Crystal	Functional	Remark	0 K thermochemical threshold energy [eV]
gas-phase DEA reaction MoFCl5 + e⁻ → MoFCl4 + Cl⁻	CCSD(T)//ωB97X-D3(BJ)	not checked against measurements; some of this molecule's thresholds have a large triples correction	-2.19